Simulation summary

Ta substituting for Ca in orthorhombic CaZrO3 in Pnma (1 in 8) was studied in r²SCAN, where its substitution energy equals 5.9 eV.
Within PET-OMat-S+D3(BJ) (machine-learned potential), a Hg_In center in 3R-AgInO2 (1 of 7 replaced) is found to have a substitution energy of 4.1 eV.